Calculated properties

amorphous mixed oxide of indium, gallium and zinc in the atomic proportions 4:1:1, In atom (bonded to 6 O; to 7 O without the defect; 2.66 Å from the defect) at an O vacancy (charge 0; the missing O was bonded to 4 In; nearest metals In at 1.6 Å, In at 1.9 Å, In at 2.0 Å, In at 2.7 Å and In at 3.6 Å); r2SCAN (remark: not checked against measurements; a learned potential made the glass; with the core hole its sign may differ); initial-state In 1s binding-energy shift (relative to its element's mean in the defect-free film) -0.10 eV; initial-state In 1s binding-energy shift (relative to the same atom without the defect) 0.03 eV
Si, substitutional Ge impurity neighboring a substitutional Te impurity (Ge$_{\mathrm{Si}}$–Te$_{\mathrm{Si}}$), net spin 0 μB at charge +2 and 1 μB at charge +1; r2SCAN (remark: such values missed their lab check); relaxation energy (charge +2, from the geometry of charge +1) 0.02 eV; Huang Rhys factor (charge +2, from the geometry of charge +1) 0.72; effective phonon energy (charge +2, along the +2/+1 configuration coordinate) 34 meV; relaxation energy (charge +1, from the geometry of charge +2) 0.02 eV; Huang Rhys factor (charge +1, from the geometry of charge +2) 0.70; effective phonon energy (charge +1, along the +2/+1 configuration coordinate) 32 meV
wurtzite Al$_{0.67}$Sc$_{0.33}$N(0001) film sandwiched between two Mo(110) electrodes under short-circuit boundary conditions, 8 cation planes thick, ordered alloy with zigzag chains of the rarer cation, bcc Mo strained to fit the film, single domain, with Ga in place of all the outermost cations at its top interface, polarized toward the top interface, planes counted from the interface that the polarization points away from; r2SCAN+rVV10 (remark: not checked against measurements); density of states at the Fermi level in cation plane 1 0.040 per eV per cation; density of states at the Fermi level in cation plane 2 0.0042 per eV per cation; density of states at the Fermi level in cation plane 3 0.00054 per eV per cation; density of states at the Fermi level in cation plane 4 9.2e-05 per eV per cation; density of states at the Fermi level in cation plane 5 0.00023 per eV per cation; density of states at the Fermi level in cation plane 6 0.0015 per eV per cation
substitutional Cl on the O site in amorphous In-Ga-O (In:Ga = 1:2); r2SCAN (remark: a learned potential made the glass; not checked against measurements; a lower hop is often missed; one hop doesn't show how mobile it is); standard deviation over sites of the lowest single-hop barrier (charge +1, Cl moves to another place) 0.75 eV